First-principles data

crystal, case, method, remark, Ga 2p3/2 BE shift from the substrate signal [eV]
clean amorphous InGaZnO4 surface, "surface Ga atom (bonded to 4 O, and to N of the adsorbate; 2.0 Å below the adsorbate-free surface's top heavy atom) beside intact adsorbed In(NMe2)3, adsorbed at a surface density of 0.86 × 10¹⁴ per cm²", HSE06 ΔSCF on r²SCAN+rVV10 geometries, "its lab check passed, but had no case like this; one small patch, and a learned potential made the glass", 0.17